amorphous Si3N4 with surface densities of 4.3 NH2 and 4.3 NH per nm², reaction C5H9O2* + H* → tBuCOOH at a full inhibitor layer of pivalic acid (bound by tBuCOOH + NH2* → C5H9O2* + NH3; 3.4 per nm²), slab cell with a surface area of 1.16 nm²; transition-state theory on HSE06-D3(BJ)//r2SCAN+rVV10 (remark: r2SCAN+rVV10 missed its lab check on layers' densities and losses; a higher saddle may lie on the way; its edge-sharing tetrahedra may be unusually reactive; one patch of a glass that a learned potential made; the loss may only thin the layer; the slab has a lower form); log10 of the net rate per site in s⁻¹, ignoring competing reactions (150 °C): -26.6; log10 of the net rate per site in s⁻¹, ignoring competing reactions (250 °C): -17.9; log10 of the net rate per site in s⁻¹, ignoring competing reactions (350 °C): -12.2; log10 of the net rate per site in s⁻¹, ignoring competing reactions (450 °C): -8.5
amorphous SiO2 with 4.1 OH per nm², reaction O-[C3H9Si]* + AlCl3 → O-AlCl2* + [C3H9Si]Cl at a full inhibitor layer of (dimethylamino)trimethylsilane (bound by SiMe3(NMe2) + H* → SiC3H9* + C2H7N; 2.8 per nm²), 1.45 nm² cell, gas at 10 Pa; transition-state theory on r2SCAN+rVV10 (remark: not checked against measurements; one patch of a glass that a learned potential made; the slab has a lower form; with estimated vibrations); log10 of the net rate per site in s⁻¹, ignoring competing reactions (150 °C): -4.7; log10 of the net rate per site in s⁻¹, ignoring competing reactions (250 °C): -3.9; log10 of the net rate per site in s⁻¹, ignoring competing reactions (350 °C): -3.4
bare Cu(111), reaction Hf(NO3)4 → HfN4O12* (with its ring open), 0.88 nm² cell, gas at 10 Pa; transition-state theory on optB88-vdW//r2SCAN+rVV10 (remark: r2SCAN+rVV10 missed its lab check on sticking probabilities; an upper limit; no saddle was found; the adsorbed molecule has a nearly broken bond); log10 of the net rate per site in s⁻¹, ignoring competing reactions (150 °C): 4.1; log10 of the net rate per site in s⁻¹, ignoring competing reactions (250 °C): 4.0; log10 of the net rate per site in s⁻¹, ignoring competing reactions (350 °C): 4.0; log10 of the net rate per site in s⁻¹, ignoring competing reactions (450 °C): 4.0
amorphous HfO2 film surface with an areal OH density of 6.7/nm², reaction O-H* + Ru(C6H6)(chd) → O-Ru(C6H6)(chd·H)* (Ru(C6H6)(chd) = (benzene)(1,3-cyclohexadiene)ruthenium), cell footprint 1.19 nm², gas pressure set to 10 Pa; transition-state theory on ωB97M-V//r2SCAN+rVV10 (remark: r2SCAN+rVV10 missed its lab check on sticking probabilities; a lower path may exist; one patch of a glass that a learned potential made; the product can fall back, so it assumes a further step that takes 1 s); log10 of the net rate per site in s⁻¹, ignoring competing reactions (150 °C): -9.3; log10 of the net rate per site in s⁻¹, ignoring competing reactions (250 °C): -9.0; log10 of the net rate per site in s⁻¹, ignoring competing reactions (350 °C): -9.9; log10 of the net rate per site in s⁻¹, ignoring competing reactions (450 °C): -10.6
amorphous Al2O3 film surface with an areal OH density of 7.2/nm², reaction O-H* + MoO2Cl2 → O-MoO2Cl* + HCl at a full inhibitor layer of 2,2,6,6-tetramethyl-3,5-heptanedione (enol) (bound by Hthd + OH* → C11H19O2* + H2O; 1.8 per nm²), less one molecule per cell,, cell footprint 1.11 nm², gas pressure set to 10 Pa; transition-state theory on rev-vdW-DF2//r2SCAN+rVV10 (remark: not checked against measurements; one patch of a glass that a learned potential made; the slab has a lower form; with estimated vibrations); log10 of the net rate per site in s⁻¹, ignoring competing reactions (250 °C): 4.2; log10 of the net rate per site in s⁻¹, ignoring competing reactions (400 °C): 4.1; log10 of the net rate per site in s⁻¹, ignoring competing reactions (550 °C): 4.0
bare NiSi(010), in the setting Pnma, whose b is the shortest axis, reaction HfCl4 → HfCl3* + Cl* (with further changes of bonds), 1.13 nm² cell, gas at 10 Pa; transition-state theory on r2SCAN+rVV10 (remark: this method missed its lab check on sticking probabilities; includes a rearrangement of the surface; other bonds change too; the product can fall back, so it assumes a further step that takes 1 s; the product is barely a minimum; the slab has a lower form); log10 of the net rate per site in s⁻¹, ignoring competing reactions (150 °C): -4.7; log10 of the net rate per site in s⁻¹, ignoring competing reactions (250 °C): -3.6; log10 of the net rate per site in s⁻¹, ignoring competing reactions (350 °C): -2.9; log10 of the net rate per site in s⁻¹, ignoring competing reactions (450 °C): -2.4
bare Ru(0001), reaction Ru(acac)2(CO)2 → Ru(acac)2(CO)* + CO* (Ru(acac)2(CO)2 = bis(acetylacetonato)dicarbonylruthenium) at a full inhibitor layer of aniline (bound by aniline → C6H6N* + ½ H2; 1.9 per nm²), less one molecule per cell,, 1.57 nm² cell, gas at 10 Pa; transition-state theory on r2SCAN+rVV10 (remark: not checked against measurements; with estimated vibrations); log10 of the net rate per site in s⁻¹, ignoring competing reactions (150 °C): 4.1; log10 of the net rate per site in s⁻¹, ignoring competing reactions (250 °C): 3.9; log10 of the net rate per site in s⁻¹, ignoring competing reactions (350 °C): 3.6
bare TiN(100), reaction Hf(NO3)4 → HfN3O9* + NO3* (in which further bonds part too), 1.16 nm² cell, gas at 10 Pa; transition-state theory on optB88-vdW//r2SCAN+rVV10 (remark: r2SCAN+rVV10 missed its lab check on sticking probabilities; a lower, reacted state exists; an upper limit; no saddle was found; other bonds change too; the adsorbed molecule has a nearly broken bond); log10 of the net rate per site in s⁻¹, ignoring competing reactions (150 °C): 4.1; log10 of the net rate per site in s⁻¹, ignoring competing reactions (250 °C): 4.0; log10 of the net rate per site in s⁻¹, ignoring competing reactions (350 °C): 4.0; log10 of the net rate per site in s⁻¹, ignoring competing reactions (450 °C): 4.0